Formula; Space group; Case; Functional; Remark; Result
monoclinic BaTiO3; Pm; ε_biax = +1% in the (001) plane; rigid-ion Morse (force field); doubtful; "ΔE vs. the undeformed cell 1.609 meV atom⁻¹; ⟨σ∥⟩ (tension positive) 1.997 GPa"
FeB-type TiSi; Pnma; ε_biax = -1.5% in the (010) plane; MACE-MPA-0 (machine-learned potential); -; "ΔE vs. the undeformed cell 5.704 meV atom⁻¹; ⟨σ∥⟩ (tension positive) -4.290 GPa"
β-Si3N4; P6_3/m; ε_biax = +3% in the (11-20) plane; PET-OMAD-S+D3(BJ) (machine-learned potential); -; "ΔE vs. the undeformed cell 25.05 meV atom⁻¹; ⟨σ∥⟩ (tension positive) 12.57 GPa"
cubic ordered Cs0.5K0.5; Pm-3m; ε_biax = -3% in the (001) plane; PET-OMat-S (machine-learned potential); -; "ΔE vs. the undeformed cell -0.969 meV atom⁻¹; ⟨σ∥⟩ (tension positive) 0.008 GPa"
rhombohedral Mg3Al2O6; R3m; ε_biax = -0.8% in the (0001) plane; DFT (PBEsol); -; "ΔE vs. the undeformed cell 1.409 meV atom⁻¹; ⟨σ∥⟩ (tension positive) -2.580 GPa"
Ti2InCN2; Cm; -1% uniaxial strain along [100]; DFT (PBE); -; "ΔE vs. the undeformed cell 0.547 meV atom⁻¹; uniaxial stress (tension positive) -1.362 GPa"
orthorhombic SrTiO3; Amm2; +1.6% [100] uniaxial strain; rigid-ion Morse (force field); doubtful; "ΔE vs. the undeformed cell 1.584 meV atom⁻¹; uniaxial stress (tension positive) 2.550 GPa"
TiMoCo; Ima2; +2.4% biaxial strain in the (100) plane; PET-OMat-S (machine-learned potential); -; "ΔE vs. the undeformed cell 15.31 meV atom⁻¹; ⟨σ∥⟩ (tension positive) 7.073 GPa"
monoclinic YScTa2O8; C2; ε_biax = +1.5% in the (001) plane; MACE-MPA-0 (machine-learned potential); -; "ΔE vs. the undeformed cell 3.392 meV atom⁻¹; ⟨σ∥⟩ (tension positive) 2.897 GPa"
Nb3W2Mo; P3m1; +1.6% uniaxial strain along [11-20], other dimensions held; PET-OMat-S (machine-learned potential); -; "ΔE vs. the undeformed cell 3.932 meV atom⁻¹; uniaxial stress (tension positive) 4.524 GPa"
monoclinic BaPbSn2S4; C2/m; ε_biax = +1.5% in the (010) plane; DFT (PBEsol); -; "ΔE vs. the undeformed cell 2.846 meV atom⁻¹; ⟨σ∥⟩ (tension positive) 1.171 GPa"
hexagonal diamond Si; P6_3/mmc; ε_biax = -0.5% in the (10-10) plane; DFT-LDA; -; "ΔE vs. the undeformed cell 0.697 meV atom⁻¹; ⟨σ∥⟩ (tension positive) -1.145 GPa"
kyawthuite (BiSbO4); -; ε_biax = +2% in the (001) plane; PET-OMat-S (machine-learned potential); -; "ΔE vs. the undeformed cell 6.666 meV atom⁻¹; ⟨σ∥⟩ (tension positive) 3.720 GPa"
rutile MgF2; P42/mnm; -0.5% biaxial strain in the (001) plane; PET-MAD-S 1.6+D3(BJ) (machine-learned potential); -; "ΔE vs. the undeformed cell 0.336 meV atom⁻¹; ⟨σ∥⟩ (tension positive) -1.030 GPa"
β-Fe2PO5; -; ε_biax = +2% in the (001) plane; DFT (PBEsol); doubtful; ΔE vs. the undeformed cell 7.879 meV atom⁻¹
rhombohedral Hf2V3N5; R-3m; ε_biax = +0.8% in the (0001) plane; SevenNet-l3i5 (machine-learned potential); -; "ΔE vs. the undeformed cell 1.234 meV atom⁻¹; ⟨σ∥⟩ (tension positive) 2.531 GPa"